Task: estimate the HISS result for the Vac_Si⁰ defect in orthorhombic Ba2CuGeSi2 in Fmmm, No. 69 (24 atoms/cell).
Answer: near-Fermi-level density of states (DOS, window half-width ≈ 0.4 eV) 0.306 states/eV per atom